DFT results

Q: What does DFT-PBEsol give for the band of the Ge-Si stretch of SiH3 bonded to Ge (mixed with the motion of the slab's own bonds; one mode per cell) at the reacting site after the step SiH4(g) → SiH3* + H* (at the two atoms of one dimer (bare Si and bare Ge)) on Si (001) (2×1 phase, H-capped elsewhere) (2.4 nm² per periodic cell) (remark: the product may have lower forms)?
A: The harmonic wavenumber is 346 cm-1.

Task: estimate the r2SCAN+rVV10 result for the band of the Si-O stretch of OH bonded to Si (mixed with the motion of the slab's own bonds; the higher in wavenumber of 2 such; one mode per cell) at the reacting site before the step O-H* + Si(nPr)Cl3 → O-Si(nPr)Cl2* + HCl on amorphous SiO2 with 4.1 OH per nm² (1.5 nm² cell) (remark: such values missed their lab check in r2SCAN+rVV10; one small patch, and a learned potential made the glass).
Answer: harmonic wavenumber 964 cm-1 and harmonic wavenumber with D in place of H 944 cm-1